Fe6Si (space group R-3m), substitutional Cr impurity at the Fe site (Cr_Fe) (next to 8 Fe), 1/24 substitution by GGA-PBEsol (remark: doubtful) => density of states within about 0.4 eV of the Fermi level 0.890 states/eV per atom, spin polarisation near the Fermi level 24.89 %, net spin moment of the cell 43.27 μB, largest spin moment on one atom 2.387 μB
CuAl7 (space group Cm), substitutional Pb impurity at the Al site (Pb_Al) (next to 8 Al and 4 Cu), 1/42 substitution by GGA-PBEsol => substitution energy 1.36 eV
YLu5Ru4Ni2 (space group I4/mmm) by GGA-PBEsol => formation energy -0.41 eV/atom
manganese disilicide, (001) thin film, thickness: approx. 15 Å by PBEsol+SOC => density of states within about 0.2 eV of the Fermi level 0.528 states/eV per atom, largest spin moment on one atom 0.911 μB, largest orbital moment on one atom, in size 0.001 μB
RhCu2Al4 (space group Cmmm), substitutional Mn impurity at the Cu site (Mn_Cu), 1/8 substitution by GGA-PBEsol => lattice constant a 5.991 Å, lattice constant b 8.131 Å, lattice constant c 4.066 Å, mean distance from the doped site to its 12 nearest neighbours 2.620 Å, change in volume per atom -0.168 %
Li3NdBi2 (space group P-3m1), (10-10) surface plane, 8.1 Å slab by GGA-PBEsol (remark: doubtful) => density of states within about 0.2 eV of the Fermi level 0.768 states/eV per atom, spin polarisation near the Fermi level 72.73 %
In4S2SeTe3 (space group Imm2) by GGA-PBEsol => formation energy -0.24 eV/atom
lanthanum polonide (space group Fm-3m), neutral Po self-interstitial (Po_i), supercell size: 32 atoms, chemical potential limit: Po-rich by GGA-PBEsol => formation energy 1.88 eV
tristrontium dibismuthide (space group R-3c), substitutional Sn impurity at the Bi site (Sn_Bi), 1/12 substitution by r²SCAN => lattice constant a 8.616 Å, lattice constant c 21.61 Å, mean distance from the doped site to its 6 nearest neighbours 3.369 Å, change in volume per atom -0.171 %
Au3Cu2 (space group Immm), (001) surface plane, 22.5 Å slab by GGA-PBEsol => density of states within about 0.2 eV of the Fermi level 0.298 states/eV per atom
UPdSn (space group P6_3/mmc), (10-10) surface plane, 17.0 Å slab by PBEsol+D3(BJ) => density of states within about 0.2 eV of the Fermi level 1.532 states/eV per atom, spin polarisation near the Fermi level 58.31 %, largest spin moment on one atom 2.219 μB
PdNi2B (space group Cmcm), (001) surface, 10.0 Å film by HSE => work function 4.06 eV
LuSbI6 (space group C2), two-dimensional structure, 1 ML by LDA => ionization energy 6.44 eV
MgAl2O4 (space group Cmcm), Sn substituting for Mg, 1 in 6 by HSE => substitution energy 6.94 eV
Al5BN3As3 (space group P3m1), substitutional C impurity at the N site (C_N) (site 1 of 3), 1/12 substitution by LDA => density of states within about 0.4 eV of the Fermi level 0.086 states/eV per atom
MnCu4In (space group P6_3mc), neutral Cu on the Mn site (Cu_Mn), 36-atom supercell by HSE => density of states within about 0.4 eV of the Fermi level 0.255 states/eV per atom, spin polarisation near the Fermi level 3.80 %, net spin moment of the cell 21 μB, largest spin moment on one atom 4.482 μB
ZrPdSb (space group Pnma) by GGA-PBEsol => formation energy -0.80 eV/atom
Sr2NiZn2P3 (space group P6_3/mmc), substitutional Cu impurity at the Zn site (Cu_Zn), 1/12 substitution by r²SCAN => substitution energy 0.88 eV
Rb2MgCrH6 (space group P-3m1) by r²SCAN => bulk modulus 21 GPa
BaThSb2 (space group R-3m), (11-20) surface plane, 4.6 Å slab by HSE => calculated band gap 1.55 eV
GaAl7As8 (space group Amm2), substitutional Si impurity at the Al site (Si_Al) (site 4 of 4), 1/21 substitution by PET-MAD-S 1.6+D3(BJ) (machine-learned potential) => substitution energy 1.07 eV
Pd3AuTe8 (space group C2/m), neutral Pd vacancy (V_Pd) (site 2 of 2), 36-atom simulation cell, with respect to the elemental phases by GGA-PBEsol => formation energy 1.62 eV
WGeAs (space group C2/m), neutral Ge vacancy (V_Ge), 36-atom simulation cell, with respect to the elemental phases by SevenNet-l3i5+D3(BJ) (machine-learned potential) => formation energy 2.56 eV
Mg2RuH4 (space group Cmcm), substitutional Mn impurity at the Ru site (Mn_Ru), 1/8 substitution by SCAN+rVV10 => calculated widest gap near the Fermi level 1.062 eV, calculated gap between filled and empty levels 1.062 eV
Sc6Zr2O (space group C2/m), (100) surface plane, 17.4 Å slab by GGA-PBEsol => surface energy 1.48 J/m2
Mn2IrSi (space group F-43m), (110) surface, 6.1 Å film by HSE => net magnetic moment 2.06 μB/atom
yttrium selenide fluoride (space group P6_3/mmc) by vdW-DF2 => calculated band gap 1.90 eV
Pd8Zn2P (space group P4/mmm), neutral P vacancy (V_P), 44-atom simulation cell, with respect to the elemental phases by HSE (remark: doubtful: it includes the strain energy of another functional's geometry) => formation energy 4.07 eV
IrPd2Te6 (space group P-31m) by r²SCAN => lattice constant a 6.997 Å, lattice constant c 5.326 Å, density 8.610 g/cm³, mean distance to the nearest neighbour 2.671 Å, shortest distance between two atoms 2.657 Å
NiAs-type PtSn, substitutional Mn impurity at the Pt site (Mn_Pt), 6.25% Mn substitution by PBEsol+DMFT => largest lasting moment of a d shell in the paramagnet 3.327 μB, largest instantaneous moment of a d shell 3.516 μB
MgV2O2F8 (space group C2/m) by MACE-MPA-0+D3(BJ) (machine-learned potential) => bulk modulus 16 GPa
PtPS (space group P213) by PET-MAD-S 1.6 (machine-learned potential) => formation energy -0.56 eV/atom